Calculated properties

| Formula | Case | Theory | Remark | log10 of the unimolecular rate constant in s⁻¹ at 25 °C, adsorbed state to transition state | log10 of the unimolecular rate constant in s⁻¹ at 250 °C, adsorbed state to transition state | log10 of the unimolecular rate constant in s⁻¹ at 600 °C, adsorbed state to transition state |
|---|---|---|---|---|---|---|
| a-SiO2 surface, OH coverage 4.1 nm⁻² | etch step (*O)2Si(OH)2 + HF(g) → (*O)2SiF(OH) + H2O(g) (HF replacing OH), initial Si site coordination: 4 O at 1.60/1.63/1.64/1.64 Å, A_cell = 1.45 nm² | transition-state theory on ωB97M-V//r²SCAN+rVV10 with a CCSD(T) cluster correction | r2SCAN+rVV10 missed its lab check on barriers; one patch of a glass that a learned potential made; one site of one small amorphous model; the surface is metastable, as it has a lower form | -7.0 | 1.2 | 5.5 |